{"compound": "ScRhIn₅", "space_group": "P4/mmm, No. 123", "method": "MS1", "density of electronic states g(E) within roughly 0.2 eV on either side of the Fermi level [states/eV per atom]": 0.298}
{"compound": "Hf₆Co₄Cu₅Au", "space_group": "Amm2, No. 38", "system": "at a pressure of 8 GPa", "method": "hybrid DFT (HSE06)", "calculated bandgap [eV]": 0.0}
{"compound": "TiRh", "space_group": "P4/mmm", "system": "+2% biaxial strain in the (001) plane", "method": "DFT-PBEsol", "remark": "doubtful", "strain energy E_s [meV atom⁻¹]": 6.175}
{"compound": "Ba₂SnIn", "space_group": "Cm, No. 8", "system": "-3% [100] uniaxial strain", "method": "DFT (r2SCAN)", "longest In bond length in the first coordination shell [angstrom]": 2.938, "average transverse strain [%]": 0.837}
{"compound": "LaPtAlO₆", "space_group": "P312, No. 149", "system": "(10-10)-plane biaxial strain: -3%", "method": "BLYP", "density of electronic states g(E) within roughly 0.2 eV on either side of the Fermi level [states/eV per atom]": 0.892, "strain energy E_s [meV atom⁻¹]": 14.57, "⟨σ_∥⟩ (tension positive) [GPa]": -5.693}
{"compound": "Ti3Cu2In3", "space_group": "P-62m", "system": "+1.6% biaxial strain in the (0001) plane", "method": "SevenNet-l3i5 (machine-learned potential)", "strain energy E_s [meV atom⁻¹]": 3.138, "⟨σ_∥⟩ (tension positive) [GPa]": 1.741}
{"compound": "AgAu₆In₂", "space_group": "C2/m, No. 12", "method": "DFT (LDA)", "density of electronic states g(E) within roughly 0.2 eV on either side of the Fermi level [states/eV per atom]": 0.312}
{"compound": "HfMo₂Se₈", "space_group": "P-3m1, No. 164", "method": "HSE06+D3", "calculated lowest direct bandgap [eV]": 0.884, "harmonic mean of the directional hole effective masses [m₀]": 0.513}